formula; system; theory; remark; quadrupole coupling C_Q of ¹⁷O [MHz]
amorphous Ga-Zn mixed oxide with a molar Ga-to-Zn ratio of 1:1; "O atom (bonded to 1 Ga and 2 Zn; 3.56 Å from the defect) (the higher in coupling of 2 such) at an O vacancy holding one H (charge +1; as H on metal; the missing O was bonded to 2 Ga and 1 Zn; nearest metals Ga at 1.8 Å, Zn at 2.0 Å, Ga at 2.8 Å, Ga at 3.5 Å and Ga at 3.6 Å)"; LAK on r²SCAN geometries; "such values missed their lab check; a learned potential made the glass"; 4.54